Q: What does r²SCAN+rVV10 give for YCeH₂I₄ (P-6m2, No. 187)?
A: The mean Bader basin volume V_Bader of Ce is 19.8 Å³, the mean Bader basin volume V_Bader of Y is 15.1 Å³, the mean Bader basin volume V_Bader of H is 8.6 Å³ and the mean Bader basin volume V_Bader of I is 42.5 Å³.

Task: estimate the r²SCAN result for RuCs₂O₄ (Pnma, No. 62).
Answer: mean Bader basin volume V_Bader of Cs 35.4 Å³, mean Bader basin volume V_Bader of Ru 12.6 Å³ and mean Bader basin volume V_Bader of O 18.7 Å³

Q: What does r²SCAN give for ErAu2In (Fm-3m)?
A: The mean Bader basin volume V_Bader of Er is 14.8 Å³, the mean Bader basin volume V_Bader of Au is 24.2 Å³ and the mean Bader basin volume V_Bader of In is 18.7 Å³.

Task: estimate the r²SCAN result for Ir₉FeTi₂ (P4/mmm, No. 123).
Answer: mean Bader basin volume V_Bader of Ti 8.2 Å³, mean Bader basin volume V_Bader of Fe 9.1 Å³ and mean Bader basin volume V_Bader of Ir 16.0 Å³